With r²SCAN with HSE06 band edges, we obtain for chlorine incorporated on the oxygen sublattice (ClO) in tetragonal O2Zr (space group P42/nmc) (chemical potentials referenced to the elemental phases) (remark: not checked against measurements) a formation energy with the Fermi level at midgap of 3.88 eV and a favoured charge state with the Fermi energy at the middle of the band gap of 1 e. With rev-vdW-DF2 with HSE06 band edges, we obtain for Rh on Si's site in GeSi3 (space group P-4m2) (an ordered alloy, on the 1c site with 4 Si neighbours at a mean 2.36 Å, with the pure elements as reservoirs) (remark: not checked against measurements) a formation energy with the Fermi level at midgap of 0.42 eV and a favoured charge state with the Fermi energy at the middle of the band gap of 1 e. Calculations on Ta on Ge's site in zinc-blende GeSi (space group F-43m) (with the pure elements as reservoirs) with r²SCAN with HSE06 band edges (remark: not checked against measurements) yield a formation energy with the Fermi level at midgap of 3.31 eV and a favoured charge state with the Fermi energy at the middle of the band gap of 0.00 e. Calculations on ruthenium incorporated on the molybdenum sublattice (RuMo) in 2H-MoS2 (space group P63/mmc) (chemical potentials referenced to the elemental phases) with HSE06 (remark: a hybrid suits this metal reservoir poorly; not checked against measurements) yield a formation energy with the Fermi level at midgap of 2.78 eV, a favoured charge state with the Fermi energy at the middle of the band gap of 0.00 e, a formation energy (charge +1, Fermi level at VBM) of 2.46 eV and a formation energy (charge 0, Fermi level at VBM) of 2.78 eV. Calculations on chromium incorporated on the barium sublattice (CrBa) in rhombohedral BaO3Ti (chemical potentials referenced to the elemental phases) with rev-vdW-DF2 with HSE06 band edges (remark: not checked against measurements) yield a formation energy with the Fermi level at midgap of 4.50 eV and a favoured charge state with the Fermi energy at the middle of the band gap of 1 e. Calculations on N on Si's site in diamond cubic Si (space group Fd-3m) (with the pure elements as reservoirs) with r²SCAN with HSE06 band edges (remark: not checked against measurements) yield a formation energy with the Fermi level at midgap of 1.58 eV and a favoured charge state with the Fermi energy at the middle of the band gap of 0.00 e. Calculations on phosphorus incorporated on the titanium sublattice (PTi) in anatase (O2Ti) (chemical potentials referenced to the elemental phases) with HSE06 (remark: a hybrid suits this metal reservoir poorly; not checked against measurements) yield a formation energy with the Fermi level at midgap of 3.56 eV, a favoured charge state with the Fermi energy at the middle of the band gap of 1 e and a formation energy (charge +1, Fermi level at VBM) of 1.72 eV. With r²SCAN+rVV10 with HSE06 band edges, we obtain for nitrogen incorporated on the oxygen sublattice (NO) in tetragonal OSn (chemical potentials referenced to the elemental phases) (remark: an unsure finite-size correction; not checked against measurements) a formation energy with the Fermi level at midgap of 3.28 eV and a favoured charge state with the Fermi energy at the middle of the band gap of -1 e. Calculations on B on Hf's site in HfO2 (space group P42/nmc) (with the pure elements as reservoirs) with rev-vdW-DF2 with HSE06 band edges (remark: not checked against measurements) yield a formation energy with the Fermi level at midgap of 5.35 eV and a favoured charge state with the Fermi energy at the middle of the band gap of -1 e. Calculations on interstitial Al in alpha-Si3N4 (space group P31c) (with the pure elements as reservoirs) with rev-vdW-DF2 with HSE06 band edges (remark: a lower state may be missing; the guest may have taken a host atom's site; not checked against measurements) yield a formation energy with the Fermi level at midgap of 3.36 eV and a favoured charge state with the Fermi energy at the middle of the band gap of 1 e. With r²SCAN+rVV10 with HSE06 band edges, we obtain for the hydrogen interstitial (H_i) in orthorhombic GeSe (chemical potentials referenced to the elemental phases) (remark: not checked against measurements) a formation energy with the Fermi level at midgap of 0.64 eV and a favoured charge state with the Fermi energy at the middle of the band gap of 1 e. With r²SCAN+rVV10 with HSE06 band edges, we obtain for the fluorine interstitial (F_i) in wurtzite CdS (space group P63mc) (chemical potentials referenced to the elemental phases) (remark: a lower state may be missing; not checked against measurements) a formation energy with the Fermi level at midgap of -2.12 eV and a favoured charge state with the Fermi energy at the middle of the band gap of -1 e. Calculations on tantalum incorporated on the silicon sublattice (TaSi) in 3C-CSi (space group F-43m) (chemical potentials referenced to the elemental phases) with rev-vdW-DF2 with HSE06 band edges (remark: not checked against measurements) yield a formation energy with the Fermi level at midgap of 2.16 eV and a favoured charge state with the Fermi energy at the middle of the band gap of 1 e. With HSE06, we obtain for nitrogen incorporated on the phosphorus sublattice (NP) in c-BP (chemical potentials referenced to the elemental phases) (remark: not checked against measurements) a formation energy with the Fermi level at midgap of 1.65 eV, a favoured charge state with the Fermi energy at the middle of the band gap of 0.00 e and a formation energy (charge 0, Fermi level at VBM) of 1.65 eV. With rev-vdW-DF2 with HSE06 band edges, we obtain for W on Cd's site in wurtzite CdSe (space group P63mc) (with the pure elements as reservoirs) (remark: not checked against measurements) a formation energy with the Fermi level at midgap of 2.98 eV and a favoured charge state with the Fermi energy at the middle of the band gap of 2 e. With rev-vdW-DF2 with HSE06 band edges, we obtain for interstitial Fe in zinc-blende InP (space group F-43m) (with the pure elements as reservoirs) (remark: a lower state may be missing; not checked against measurements) a formation energy with the Fermi level at midgap of 2.08 eV and a favoured charge state with the Fermi energy at the middle of the band gap of 1 e.